| Compound | Space group | System | Theory | Remark | Result |
|---|---|---|---|---|---|
| monoclinic Fe2 Ga1 Pd8 | C2/m | - | r2SCAN | - | density of states within about 0.4 eV of the Fermi level 0.585 states/eV per atom; spin polarisation near the Fermi level -45.71 %; largest spin moment on one atom 3.380 μB |
| orthorhombic Ag1 Au1 Br2 Cu1 I2 | Ama2 | - | PBEsol | - | density of states within about 0.4 eV of the Fermi level 0.714 states/eV per atom; energy relative to the C2 order 8.503 meV/atom |
| PbHgTe2 | C2/m | - | LDA | - | density of states within about 0.4 eV of the Fermi level 0.323 states/eV per atom |
| monoclinic Co1 Ni3 Sn6 Y1 | Cm | - | PBEsol | - | density of states within about 0.4 eV of the Fermi level 0.583 states/eV per atom |
| cubic Ga3 Lu1 | Pm-3m | - | r²SCAN+SOC | - | density of states within about 0.4 eV of the Fermi level 0.352 states/eV per atom |
| monoclinic Ga1 In3 Pd1 Sr1 | Cm | -1% strain applied along the [010] axis | PBEsol | - | density of states within about 0.4 eV of the Fermi level 0.383 states/eV per atom; energy relative to the unstrained cell 0.629 meV/atom; uniaxial stress, positive in tension -0.807 GPa |
| Co3GeTe2 | P63/mmc | - | rev-vdW-DF2 | - | density of states within about 0.4 eV of the Fermi level 1.098 states/eV per atom; spin polarisation near the Fermi level -27.88 %; largest spin moment on one atom 0.435 μB |
| NbMo2SiC4 | P3m1 | P3m1 order with 40% unlike pairs | HSE06 | - | density of states within about 0.4 eV of the Fermi level 0.403 states/eV per atom |
| orthorhombic ordered Ba0.5Sr1.5Cd2Bi2S | Amm2 | - | PBEsol | doubtful | density of states within about 0.4 eV of the Fermi level 0.354 states/eV per atom |
| orthorhombic C1 Cr2 N3 Zr2 | Imm2 | nonmagnetic calculation | vdW-DF-C09 | - | density of states within about 0.4 eV of the Fermi level 0.556 states/eV per atom |
| tetragonal Ge1 Ni9 Sb2 | P4/mmm | -1% strain applied along the [001] axis | PBEsol | - | density of states within about 0.4 eV of the Fermi level 0.691 states/eV per atom; energy relative to the unstrained cell 0.668 meV/atom; uniaxial stress, positive in tension -1.782 GPa |
| tetragonal Cu2 Ti1 Zn1 | P4/mmm | - | r2SCAN | - | density of states within about 0.4 eV of the Fermi level 0.721 states/eV per atom |